With r2SCAN+rVV10, we obtain for a gain peak (mostly the antisymmetric C-H stretch of CH3 bonded to Si) in the infrared difference spectrum (after less before, reacting groups only, field normal to the surface, 20 cm-1 line width) of the step O-H* + SiMe3(NMe2) → O-SiMe3* + HNMe2 on Ge(100)-(2×1), with one OH and one H on each dimer, and every OH on the same side of the row (1.3 nm² cell) (remark: not checked against measurements; the product may have lower forms) an infrared intensity gained (per cell, as that of one line of the same height) of 17 km/mol.